Computed values

We ran B3LYP-D4/C-PCM on the second TS of H3PO4-promoted hydrolytic Si–N bond scission in aqueous Si(NH2)(OH)2-NH2 (a molecular model of silicon nitride) (3 further explicit waters, etchant at 1 mol/L, associative path; at this point: H transfer) and found that its Si–N distance to the leaving group is 2.007 Å and its imag. freq. (abs. value) is 558 cm-1.
We ran B3LYP-D4/C-PCM on the first intermediate in the aqueous cleavage of the Si-N bond of Si(OH)2-NH in the ring Si(OH)2NH(SiH2NH) (a cluster model of silicon nitride) by water (helped by H3PO4) (3 further explicit waters, etchant at 1 mol/L, associative path; at this point: adduct) and found that its Si–N distance to the leaving group is 1.736 Å.
When the third intermediate in the aqueous cleavage of the Si-N bond of Si(NH2)3-NHSiH3 (a cluster model of silicon nitride) by HF2⁻ with NH4⁺ (3 further explicit waters, etchant at 1 mol/L, its parts already together, associative path; at this point: adduct) is calculated with B3LYP-D4/C-PCM, the Si–N distance to the leaving group is 2.042 Å, the d(Si–F) of the new bond is 1.722 Å and the angle between the newly formed bond and the leaving-group bond is 180 degrees.
We ran B3LYP-D4/C-PCM on the first transition state in the aqueous cleavage of the Si-N bond of Si(NHSiH3)2F-NHSiH3 (a cluster model of silicon nitride) by HF with acetic acid (3 further explicit waters, etchant at 1 mol/L, its parts already together, associative path; at this point: Si-F forms) and found that its Si–N distance to the leaving group is 1.735 Å, its imag. freq. (abs. value) is 77 cm-1, its internuclear distance of the nascent Si–F bond is 2.444 Å and its entering group–reaction centre–leaving group angle is 80 degrees.
We ran B3LYP-D4/C-PCM on intermediate 1 for Si-N scission in Si(OH)3-NHSiH3 (Si3N4 cluster model) by aqueous HF2⁻ (3 further explicit waters, etchant at 1 mol/L, associative path; at this point: adduct) and found that its Si–N distance to the leaving group is 1.755 Å, its d(Si–F) of the new bond is 1.746 Å and its angle between the newly formed bond and the leaving-group bond is 88 degrees.
When the fifth intermediate in the aqueous cleavage of the Si-N bond of Si(NH2)3-NHSi(CH3)3 (a cluster model of SiCN) by H3PO4 (3 further explicit waters, etchant at 1 mol/L, associative path; at this point: adduct) is calculated with B3LYP-D4/C-PCM, the Si–N distance to the leaving group is 1.704 Å, the d(Si–O) of the new bond is 1.642 Å and the angle between the newly formed bond and the leaving-group bond is 127 degrees.
We ran B3LYP-D4/C-PCM on the second transition state in the aqueous cleavage of the Si-N bond of Si(NHSiH3)(OH)2-NHSiH3 (a cluster model of silicon nitride) by HF2⁻ (3 further explicit waters, etchant at 1 mol/L, associative path; at this point: Si-N breaks) and found that its Si–N distance to the leaving group is 2.547 Å and its imag. freq. (abs. value) is 113 cm-1.
When the first transition state in the aqueous cleavage of the Si-N bond of Si(OH)3-N(CH3)2 (a cluster model of SiCN) by OH⁻ (3 further explicit waters, etchant at 1 mol/L, associative path; at this point: Si-O forms and 2 H transfers) is calculated with B3LYP-D4/C-PCM, the Si–N distance to the leaving group is 1.973 Å, the imag. freq. (abs. value) is 195 cm-1, the internuclear distance of the nascent Si–O bond is 2.111 Å and the entering group–reaction centre–leaving group angle is 172 degrees.